Calculated properties

Within PBEsol on rescaled r2SCAN geometries, cleavage along a (111) plane doped with S at Cu sites in copper (Cu) (Fm-3m) (4.52 S per nm² or 1 per 4 primitive cells of the plane, neutral cell, cut between atomic planes 2.06 Å apart) (remark: not checked against measurements) is found to have an ideal work of separation to form two relaxed surfaces of 2.32 J/m2. Within r²SCAN, cleavage along a (111) plane doped with In at Al sites in aluminum (Al) (Fm-3m) (3.63 In per nm² or 1 per 4 primitive cells of the plane, neutral cell, cut between atomic planes 2.30 Å apart) (remark: not checked against measurements) is found to have an ideal work of separation to form two relaxed surfaces of 1.345 J/m2.